Computed values

Q: What does HSE06-D3(BJ)//r2SCAN+rVV10 give for the etch step (*O)SiF3 + CHF3(g) → *OCHF2 + SiF4(g) (CHF3 breaking the last Si-O back bond; once the site has reacted with 2 HF) on α-cristobalite SiO2(101) with 4.9 F per nm² (1.63 nm² cell)?
A: The calculated gap between the highest occupied and lowest unoccupied levels of the thin slab before reaction, including surface states is 8.10 eV, the vacuum-referenced highest occupied eigenvalue of the slab prior to the step is -10.12 eV, the lowest unoccupied orbital energy of the initial slab on the absolute vacuum scale is -2.02 eV, the calculated band gap of the thin slab at the transition state, including surface states is 4.23 eV, the calculated HOMO–LUMO gap of the thin slab after the step (including surface states, any gaseous product removed) is 8.13 eV and the highest occupied energy level of the slab relative to vacuum after the reaction step and removal of any gaseous product is -9.92 eV.

Task: estimate the r2SCAN+rVV10 result for anatase (TiO₂)_8 containing 1 substitutional Si at Ti positions (P-42m phase, (101) film, biaxial strain of 0%) (remark: not checked against measurements).
Answer: elastic strain energy relative to the stress-free state 0.0 meV per formula unit and ½(σ11 + σ22) in the film plane (positive when tensile) 0.0 GPa

Task: estimate the transition-state theory on r2SCAN+rVV10 result for tetrakis(dimethylamido)titanium adsorbed on a full inhibitor layer of acetylacetone (enol) (bound by Hacac → C5H7O2* + ½ H2; 2.5 per nm²), less one molecule per cell, on Ru(0001) (clean surface) (at a gas pressure of 10 Pa, in a 1.57 nm² simulation cell) (remark: not checked against measurements; with estimated vibrations).
Answer: log10 of the equilibrium fractional coverage by the intact molecule at 250 °C, ignoring reactions -6.2

Task: estimate the unimolecular rate theory on ωB97M-V//PBE0-D3(BJ) result for gaseous Al(CH3CH(CH2)CH3)2(CH3) (10 Pa in 100 Pa of N2) (remark: this method missed its lab check on main-group rates).
Answer: log10(k_tot/s⁻¹) for one-step unimolecular decomposition at 100 °C -2.7, log10(k_tot/s⁻¹) for one-step unimolecular decomposition at 200 °C 0.6, log10(k_tot/s⁻¹) for one-step unimolecular decomposition at 300 °C 2.8, log10(k_tot/s⁻¹) for one-step unimolecular decomposition at 400 °C 4.3 and onset temperature of one-step unimolecular decomposition, criterion k_tot = 0.01 s⁻¹ 120 °C

Task: estimate the LAK on r2SCAN geometries result for an O atom (bonded to 2 Ga and 1 Zn; 2.16 Å from the defect) at interstitial H (charge +1; as a hydroxyl; nearest metals Ga at 2.4 Å, Ga at 2.5 Å, Ga at 2.5 Å, Ga at 2.6 Å and Zn at 2.8 Å) in InGaZnO₄ (amorphous, low density, 5.24 g/cm³) (remark: such values missed their lab check; a learned potential made the glass).
Answer: ¹⁷O C_Q 4.50 MHz

Q: What does r2SCAN+rVV10 give for a suspended 4-cation-layer-thick TiO₂ membrane cut parallel to the (101) plane of anatase (I41/amd) (2 by 1 cell, top and bottom faces each with 2 × (O removed, NH put in its place) per 39 Å² cell) (remark: not checked against measurements; sensitive to the arrangement of H)?
A: The size of the vacuum-level shift from one face to the other is 0.01 eV and the ΔIP vs. bare film (bulk VBM reference, mean of both surfaces) is -1.30 eV.

Q: What does r2SCAN give for O vacancy with added H near the amorphous Al₂O₃/amorphous SiO₂ interface (within non-crystalline Al₂O₃, 0.6 Å from interface no. 1) (remark: one site in one model; a metastable level in HSE06; includes a wider rearrangement of the stack; the same calculation in HSE06 missed its lab check)?
A: The thermodynamic transition level ε(0/-1) relative to the valence band maximum of amorphous Al₂O₃ is 2.96 eV.

Q: What does PBEsol on HSE06 geometries give for a Hf interstitial defect (Hfᵢ) in diamond cubic elemental silicon (space group Fd-3m) (charge +1, spin 3/2, about Td symmetry, nucleus: Si with 4 Si at 2.35 to 2.36 Å, 5.96 Å from the atom with the most spin, mean of 12 alike)?
A: The atomic spin population (Voronoi partitioning) is 0.011 electrons.

Q: What does optB88-vdW//r2SCAN+rVV10 give for the reaction Hf(OtBu)4 → Hf(OtBu)3* + OtBu* (Hf(OtBu)4 = tetrakis(tert-butoxo)hafnium) on Cu(111) (clean surface) (supercell area of 1.48 nm²) (remark: r2SCAN+rVV10 missed its lab check on barriers; crowded by its periodic images)?
A: The Ea from the adsorbed state is 0.53 eV and the apparent activation energy relative to the separated reactants is -0.76 eV.

Q: What does r2SCAN give for a vacancy of O in HfSiO4 (space group I41/amd) (net spin 0 μB at charge +2 and 1 μB at charge +1) (remark: one charge is never the lowest (negative U); such energies were too low in their lab check)?
A: The Eem^vert (e⁻ capture, initial q = +2) is 1.18 eV, the vertical excitation energy from the defect level to the CBM, initial charge state +1 is 5.82 eV, the classical (Franck-Condon) emission energy for radiative hole capture at charge +1 is 0.18 eV and the vertical optical ionization energy, hole to the valence band, initial charge state +2 is 4.82 eV.

Task: estimate the HISS result for Se at the C position (SeC) in 4H-carborundum (space group P6₃mc) (at the h site of C, total magnetic moment 0 μ_B for q = +2 and 1 μ_B for q = +1) (remark: such values missed their lab check).
Answer: reorganisation energy λ for q = +2, starting at the q = +1 equilibrium geometry 0.77 eV, Huang-Rhys parameter for charge state +2, from the relaxed geometry of charge state +1 14, accepting-mode phonon energy ħΩ for charge state +2, along the +2/+1 configuration coordinate 51 meV, accepting-mode phonon energy ħΩ for charge state +1, along the +2/+1 configuration coordinate 44 meV and PL FWHM (0 K, hole capture, initial charge +1) 0.51 eV

Task: estimate the PBEsol + a wind-force scattering model result for the jump of one solute Cu atom into a neighboring Ir vacancy in Ir (space group Fm-3m) (2.72 Å jump with fractional vector 0, 0.5, 0.5) (remark: the same calculation in r2SCAN missed its lab check; the calculated sign isn't robust; its sign is often wrong in transition metals).
Answer: K (= Z*w·ρ, j ∥ jump direction, negative along the electron flow) 4 uOhm cm